First-principles data

formula  symmetry  system  theory  remark  result  measured
Pt₃Hf₂Se₅Te₅  Cm, #8  -  r2SCAN+D3(BJ)  -  density of states within about 0.4 eV of the Fermi level 0.283 states/eV per atom  -
Nb₃Ti₃Ge₄  C2, #5  substitutional Al on the Ge site (site 1 of 3), 1/12 substitution  DFT (PBEsol)  -  density of states within about 0.4 eV of the Fermi level 0.467 states/eV per atom  -
AgInSe₂ (silver indium selenide)  R3̄m, #166  substitutional Pb on the In site, 1/7 substitution  WC  -  density of states within about 0.4 eV of the Fermi level 0.357 states/eV per atom  -
CuAl7  P4/mmm  neutral Al vacancy (site 1 of 4), 32-atom cell  hybrid DFT (HSE06)  -  density of states within about 0.4 eV of the Fermi level 0.331 states/eV per atom  -
Zr2TiGa2  C2/m  Hf substituting for Ti, 1 in 7  r2SCAN+SOC  -  density of states within about 0.4 eV of the Fermi level 0.856 states/eV per atom  -
V₂Te₃  -  substitutional Bi on the Te site (site 1 of 3) in a sheet, 5.56% Bi doping  hybrid DFT (HSE06)  -  density of states within about 0.4 eV of the Fermi level 0.266 states/eV per atom  -
beta-molybdenum monoboride  -  -  DFT (PBEsol)  -  density of states within about 0.4 eV of the Fermi level 0.433 states/eV per atom  -
AlRh₃La₂Si₄  P4̄m2, #115  neutral Rh vacancy defect (5-fold site), 30-atom supercell  WC  -  density of states within about 0.4 eV of the Fermi level 0.513 states/eV per atom  -
Cu₆YO₈  Fm3̄m, #225  neutral Y vacancy defect, 60-atom supercell  BEEF-vdW  -  density of states within about 0.4 eV of the Fermi level 0.520 states/eV per atom  -
Pt₂MoSi₃  Pmc2₁, #26  -  BEEF-vdW  -  density of states within about 0.4 eV of the Fermi level 0.238 states/eV per atom  -
Ru₂BaO₈  C2/m, #12  -  DFT (r2SCAN)  -  density of states within about 0.4 eV of the Fermi level 0.452 states/eV per atom; spin polarisation near the Fermi level 87.11 %; largest spin moment on one atom 0.455 μB  -
hexagonal tricobalt nitride  -  substitutional C on the N site, 1/6 substitution  hybrid DFT (HSE06)  doubtful: the cell isn't fully relaxed  density of states within about 0.4 eV of the Fermi level 0.167 states/eV per atom; spin polarisation near the Fermi level -54.39 %; net spin moment of the cell 37.01 μB; largest spin moment on one atom 2.343 μB  -
ZnCu₆Pd  P6̄m2, #187  substitutional Sn on the Zn site, 1/6 substitution  hybrid DFT (HSE06)  -  density of states within about 0.4 eV of the Fermi level 0.242 states/eV per atom  -
NbFe2In  Fm-3m  neutral In-on-Nb antisite, 32-atom cell  DFT (r2SCAN)  -  density of states within about 0.4 eV of the Fermi level 0.666 states/eV per atom  -
Al₇Ni  Fm3̄m, #225  substitutional Sn on the Al site (next to 12 Al), 1/28 substitution  r2SCAN+SOC  -  density of states within about 0.4 eV of the Fermi level 0.400 states/eV per atom  -
PdAg5Sn2  P3m1  -  r2SCAN-L  -  density of states within about 0.4 eV of the Fermi level 0.332 states/eV per atom  -
ReYbBa₂O₆  Fm3̄m, #225  neutral Yb vacancy defect, 40-atom supercell  DFT (r2SCAN)  doubtful  density of states within about 0.4 eV of the Fermi level 0.891 states/eV per atom  -
hexagonal GaMn₃  -  -  hybrid DFT (HSE06)  not the ground state  density of states within about 0.4 eV of the Fermi level 0.507 states/eV per atom; spin polarisation near the Fermi level -49.36 %; largest spin moment on one atom 4.072 μB  ordered moment 2.4 μB (D0_19, for Mn)
L12 Ir₃Sc  Pm3̄m, #221  neutral Sc vacancy defect, 32-atom supercell  hybrid DFT (HSE06)  -  density of states within about 0.4 eV of the Fermi level 0.664 states/eV per atom  -
CuAuPt₄  P4/mmm, #123  neutral antisite Au on the Pt sublattice (next to 4 Cu and 8 Pt), 24-atom supercell  r2SCAN+SOC  -  density of states within about 0.4 eV of the Fermi level 0.872 states/eV per atom  -
VTiZr₃Ge₃  P3̄1m, #162  -  hybrid DFT (HSE06)  -  density of states within about 0.4 eV of the Fermi level 0.368 states/eV per atom  -
Y₈Si₃Te₃Se  R3̄m, #166  neutral Te vacancy defect, 30-atom supercell  optPBE-vdW  -  density of states within about 0.4 eV of the Fermi level 0.505 states/eV per atom  -
Ga₃RuSr₂  P6₃/mmc, #194  -  optB88-vdW  -  density of states within about 0.4 eV of the Fermi level 0.595 states/eV per atom  -
Pt₃Se₄  R3̄m, #166  -  HISS  -  density of states within about 0.4 eV of the Fermi level 0.250 states/eV per atom  -